MgO in Fm-3m, interstitial O, net spin 0 μB at charge 0 and 1 μB at charge -1 | HISS (remark: one charge is never the lowest (negative U); this method missed its lab check) | transition level above valence band (0/-1) 5.92 eV | transition level below conduction band (0/-1) 1.89 eV
cassiterite (stannic oxide), vanadium on the Sn site, total magnetic moment 0 μB for q = +1 and 1 μB for q = 0 | DD-r²SCAN | transition level above valence band (+1/0) 1.39 eV | transition level below conduction band (+1/0) 2.60 eV
zinc-blende AlAs in F-43m, O on As's site next to Si on Al's site, in its lowest form at each charge | hybrid DFT (HSE06) (remark: not checked against measurements) | transition level above valence band (+1/0) 0.67 eV | pressure coefficient of the transition level's height above the valence band (+1/0) -19 meV/GPa | pressure coefficient of the transition level's depth below the conduction band (+1/0) -1 meV/GPa
alpha-Al2O3 in R-3c, Si on Al's site next to Zn on Al's site, in its lowest form at each charge | DD-r²SCAN (remark: the pair may not be bound; its two charges lie on unlike sites or axes; not checked against measurements) | transition level above valence band (0/-2) 8.77 eV | pressure coefficient of the transition level's height above the valence band (0/-2) 40 meV/GPa | pressure coefficient of the transition level's depth below the conduction band (0/-2) 10 meV/GPa
4H-SiC in P63mc, C on Si's site next to Sc on Si's site, in its lowest form at each charge | DFT (r2SCAN) (remark: its two charges lie on unlike sites or axes; not checked against measurements) | transition level above valence band (0/-1) 0.94 eV | pressure coefficient of the transition level's height above the valence band (0/-1) -28 meV/GPa | pressure coefficient of the transition level's depth below the conduction band (0/-1) 30 meV/GPa
diamond cubic silicon, Ga substitutional next to a Zn substitutional (GaSi–ZnSi), total magnetic moment 1 μB for q = 0 and 0 μB for q = -1 | HISS (remark: this method missed its lab check) | transition level above valence band (0/-1) 0.32 eV | transition level below conduction band (0/-1) 1.09 eV
β-silicon nitride, B on the Si site next to Mg on the Si site (BSi–MgSi), lowest-energy configuration for each charge state | DD-r²SCAN (remark: the pair may not be bound; not checked against measurements) | transition level above valence band (-2/-3) 3.29 eV | pressure coefficient of the transition level's height above the valence band (-2/-3) 5 meV/GPa | pressure coefficient of the transition level's depth below the conduction band (-2/-3) 9 meV/GPa
orthorhombic Sb2Se3 in Pnma, interstitial Cl | DD-RSH-CAM (remark: a lower state may be missing; the guest may have taken a host atom's site; this method missed its lab check) | transition level above valence band (+3/+1) 0.37 eV | transition level below conduction band (+3/+1) 1.00 eV | transition level above valence band (+1/-1) 0.70 eV | transition level below conduction band (+1/-1) 0.67 eV
GaAlSb2 in P-4m2, Si on Sb's site, an ordered alloy | DD-RSH-CAM + a hydrogenic model with r²SCAN's band mass (remark: spin-orbit coupling matters here, and is left out; this method missed its lab check) | transition level above valence band (0/-1) 0.02 eV | transition level below conduction band (0/-1) 1.14 eV
wurtzite beryllia in P6₃mc, Li on the Be site next to a Be vacancy defect (LiBe–VBe), lowest-energy configuration for each charge state | DD-r²SCAN (remark: the pair may not be bound; not checked against measurements) | transition level above valence band (-1/-2) 3.66 eV | pressure coefficient of the transition level's height above the valence band (-1/-2) 7 meV/GPa | pressure coefficient of the transition level's depth below the conduction band (-1/-2) 44 meV/GPa
zinc-blende indium(III) phosphide, Mn on the In site (MnIn), total magnetic moment 4 μB for q = 0 and 5 μB for q = -1 | hybrid DFT (HSE06) (remark: depends on the cell's size) | transition level above valence band (0/-1) 0.15 eV | transition level below conduction band (0/-1) 1.20 eV [lab value: InP (F-43m): defect level above the valence band 0.21 eV (for Mn, acceptor, substitutional, temperature-dependent resistivity), defect level above the valence band 230 meV (for Mn, acceptor)]
bixbyite indium sesquioxide in Ia3̄, Mg on the In site (MgIn), Wyckoff 24d, CN = 6 (O), d_avg = 2.19 Å | DD-RSH-CAM (remark: the host's gap may be too wide; this method missed its lab check) | transition level above valence band (+2/+1) 1.11 eV | transition level below conduction band (+2/+1) 2.57 eV | transition level above valence band (+1/-1) 2.08 eV | transition level below conduction band (+1/-1) 1.60 eV